DFT results

Formula, Space group, Theory, Elastic constant C33 [GPa], Elastic constant C44 [GPa], Poisson's ratio (Hill average), Longitudinal speed of sound in a polycrystal [km/s], Transverse speed of sound in a polycrystal [km/s], Elastic Debye temperature [K]
matlockite (PbFCl), "P4/nmm, No. 129", AM05, 71.76, 19.37, 0.336, 3.453, 1.715, 209.8